Simulation summary

When Pt$_{8}$Ba$_{2}$Rb (space group Cm) is calculated with r²SCAN, the bulk modulus is 122 GPa.
We ran r²SCAN on W5MnC6 (space group P-62m) and found that its bulk modulus is 362 GPa.